{"formula": "gas-phase TS connecting the reactants Si(CH3)3(OCH3) and SiF(OSiH3)3 with the products SiF(CH3)3 and Si(OCH3)(OSiH3)3", "case": "singlet path; second reactant: a molecular model of a fluoride; surface modeled: silica", "xc": "ωB97X-D3(BJ)", "absolute value of the imaginary frequency [cm^-1]": 135, "net Hirshfeld charge on the first reactant moiety [e]": 0.13}
{"formula": "transition state of the gas-phase oxidative addition WCp2 + NH3 → WH(NH2)Cp2", "case": "singlet path", "xc": "ωB97X-D3(BJ)", "absolute value of the imaginary frequency [cm^-1]": 1439, "net Hirshfeld charge on the first reactant moiety [e]": 0.07}
{"formula": "transition state for the gas-phase silylation reaction ScCl3 + SiH4 → Sc(SiH3)Cl2 + HCl", "case": "singlet path", "xc": "ωB97X-D3(BJ)", "absolute value of the imaginary frequency [cm^-1]": 412, "net Hirshfeld charge on the first reactant moiety [e]": 0.02}
{"formula": "transition state of the gas-phase abstraction Ru(PhEt)(chd) + OH → Ru(cyclo[C(CH2CH2)CHCHCHCHCH])(chd) + H2O", "case": "doublet path; PhEt: ethylbenzene, chd: 1,3-cyclohexadiene", "xc": "ωB97X-D3(BJ)", "absolute value of the imaginary frequency [cm^-1]": 1044, "net Hirshfeld charge on the first reactant moiety [e]": 0.14, "α minus β electron population on the first reactant's atoms": 0.39}